Computed values

crystal, system, functional, remark, result
gaseous AlCl3(thf)⁺, "doublet, cation of: trichloro(tetrahydrofuran)aluminium", ωB97X-D3(BJ), -, zero-point vibrational energy (ZPVE) 3.411 eV
gaseous SiH2(NHMe2)⁻, "doublet, in loosely held pieces, anion of: (dimethylamine)dihydridosilicon", ωB97X-D3(BJ), the ion is at best metastable, zero-point vibrational energy (ZPVE) 2.851 eV
gaseous Cu(acac)(SMe2), name: (acetylacetonato)(dimethyl sulfide)copper, ωB97X-D3(BJ), -, zero-point vibrational energy (ZPVE) 5.198 eV
gaseous Mg(NH2)2⁻, "doublet, anion of: diamidomagnesium", ωB97X-D3(BJ), -, zero-point vibrational energy (ZPVE) 1.270 eV; lowest harmonic wavenumber ν̃_min 123 cm-1; highest harmonic frequency 3634 cm-1
gaseous Al(tBu)Cl2, name: (tert-butyl)dichloroaluminium, ωB97X-D3(BJ), -, zero-point vibrational energy (ZPVE) 3.401 eV
gaseous POF2⁻, "singlet, anion of: difluorooxophosphorus", ωB97X-D3(BJ), -, zero-point vibrational energy (ZPVE) 0.227 eV
gaseous Sn(OtBu)2⁺, "doublet, cation of: bis(tert-butoxo)tin", ωB97X-D3(BJ), -, zero-point vibrational energy (ZPVE) 6.814 eV
gaseous SiS⁻, "doublet, anion of: silicon monosulfide", ωB97X-D3(BJ), -, zero-point vibrational energy (ZPVE) 0.040 eV; harmonic vibrational frequency 650 cm-1